Computed values

## Ba2AgAu3Ge4 [P-4m2]
DFT (r2SCAN) results
Ba-5d N(E_F) per eV per Ba atom: 0.40
Ag-4d N(E_F) per eV per Ag atom: 0.099
Au-5d N(E_F) per eV per Au atom: 0.12
Ge-4s N(E_F) per eV per Ge atom: 0.051
Ge-4p N(E_F) per eV per Ge atom: 0.55

## intermetallic Y₃Cu [Immm, orthorhombic]
DFT (r2SCAN) results
reflectivity for light of wavelength 450 nm: 50 %
reflectivity for light of wavelength 550 nm: 48 %
reflectivity for light of wavelength 633 nm: 49 %
reflectivity for light of wavelength 650 nm: 50 %

## NbRuIrZn [F-43m], 193Ir Mössbauer spectrum
DFT (r2SCAN) results
Ir Mössbauer shift δ (w.r.t. Ir metal): 0.31 mm/s
Mössbauer quadrupole splitting of iridium: 0.00 mm/s

## Mn4AlGe [Pmc21]
DFT (r2SCAN) results
density of states at the Fermi energy: 0.68 per eV per atom

## RhPdSb [P4/nmm]
DFT (r2SCAN) results
product of resistivity and electron mean free path along the least favourable axis: 41.9 ×10⁻¹⁶ Ω m²

## SrCaLa2 [R3m]
DFT (r2SCAN) results
average interband dielectric loss factor ε″ over the 800–2500 nm band: 33

## MgNiF4 [Cmmm]
r2SCAN+U results
number of electrons in occupied 3d states per Ni atom: 8.1
centre of gravity of the occupied Ni 3d states with respect to the top of the valence band: -1.52 eV
number of electrons in occupied 2p states per F atom: 5.8
centre of gravity of the occupied F 2p states with respect to the top of the valence band: -3.06 eV

## K2Cd3O4 [C2/c]
hybrid DFT (HSE06) results
calculated band gap E_g: 2.1 eV

## lithium copper ruthenium oxide LiCu₃Ru₂O₆ [C2/m, monoclinic]
DFT (r2SCAN) results
volume: 11 Å³ per atom

## LuGa [Cmcm]
DFT (r2SCAN) results
average interband dielectric loss factor ε″ over the 800–2500 nm band: 25

## bismuth aluminum rhodium oxide BiAlRhO₆ [P-31c, trigonal]
DFT (r2SCAN) results
G: 94.7 GPa
Young's modulus of elasticity: 235 GPa
Poisson's ratio: 0.24
density: 7.30 g/cm^3
bulk modulus B: 145 GPa
Ranganathan–Ostoja-Starzewski anisotropy index: 0.42

## MoFeP [Pnma]
DFT (r2SCAN) results
Mo-4d N(E_F) per eV per Mo atom: 0.52
Fe-3d N(E_F) per eV per Fe atom: 0.50
P-3p N(E_F) per eV per P atom: 0.034

## intermetallic Ti₂TaZn [P4/mmm, tetragonal]
DFT (r2SCAN) results
optical dielectric constant (real part, 633 nm): 1.7
ε″(633 nm): 21

## intermetallic Mn₁₂Fe₁₇ [I-43m, cubic]
DFT (r2SCAN) results
G: 61.8 GPa
Young's modulus of elasticity: 157 GPa
Poisson's ratio: 0.27
density: 7.44 g/cm^3
bulk modulus B: 115 GPa
Ranganathan–Ostoja-Starzewski anisotropy index: 0.57

## scandium chromium carbide Sc₂Cr₂C₃ [C2/m, monoclinic]
DFT (r2SCAN) results
reflectivity for light of wavelength 450 nm: 43 %
reflectivity for light of wavelength 550 nm: 50 %
reflectivity for light of wavelength 633 nm: 48 %
reflectivity for light of wavelength 650 nm: 47 %

## intermetallic EuPd₂Al₃ [P6/mmm, hexagonal]
DFT (r2SCAN) results
plasma energy: 3.87 eV
root-mean-square Fermi velocity: 3.87 ×10⁵ m/s
ρλ: 15.8 ×10⁻¹⁶ Ω m²
minimum plasma frequency: 3.47 eV
largest principal plasma frequency: 4.56 eV
ρ × λ (best axis): 12.2 ×10⁻¹⁶ Ω m²